At the GGA-PBEsol level, SrAlSi (space group Cmcm) (on the lattice of CaAlSi) shows an electrical resistivity at 300 K of 29.3 μΩ·cm.

At the r²SCAN level, ZrAuZn2 (space group F-43m) shows an electrical resistivity at 300 K of 44.7 μΩ·cm.

According to r²SCAN, Ru3PtAl4 (space group Pmmm) has an electrical resistivity at 300 K of 9.2 μΩ·cm.

At the r²SCAN level, CaAuAl (space group P-62m) shows an electrical resistivity at 300 K of 21.1 μΩ·cm.